rutile F2Zn (P42/mnm), +2.25% [001]/[100] shear strain | GGA-PBE | energy relative to the unstrained cell 0.625 meV/atom | shear stress 0.714 GPa
Cs4HfI12Sn (R-3m) | MS2 (remark: doubtful: it includes the strain energy of another functional's geometry) | energy of formation -1.3 eV/atom